Computed values

compound, symmetry, method, result
SrSnSe₂ (strontium tin selenide), "R3̄m, #166", DFT-PBEsol, lowest optical phonon at the zone centre (negative if imaginary) 58.11 cm⁻¹
SrN₆ (strontium nitride), "Fddd, #70", SG4, volume 15 Å³ per atom